{"compound": "the gas-phase oxidative addition Ru(C6H6) + Si2H6 → Ru(C6H6)(SiH3)2", "method": "ωB97M-V//ωB97X-D3(BJ) (ωB97X-V for some structures)", "remark": "this method missed its lab check on transition metals' reaction enthalpies; a species has a lower, rearranged form; the bond is only partly broken in the product; a species is a high-lying triplet, not what would really form", "reaction enthalpy ΔHr (298 K) [kJ mol⁻¹]": -157.2, "Gibbs free energy change for the reaction at 100 °C and 1 bar [kJ mol⁻¹]": -103.9, "Gibbs free energy change for the reaction at 200 °C and 1 bar [kJ mol⁻¹]": -88.9, "Gibbs free energy change for the reaction at 300 °C and 1 bar [kJ mol⁻¹]": -74.0, "Gibbs free energy change for the reaction at 400 °C and 1 bar [kJ mol⁻¹]": -59.2}
{"compound": "gas-phase reaction P(iBu)3 → PH(iBu)2 + Me2C=CH2", "method": "CCSD(T)//PBE0-D3(BJ)", "remark": "not checked against measurements", "ΔrH(298 K) [kJ mol⁻¹]": 95.5}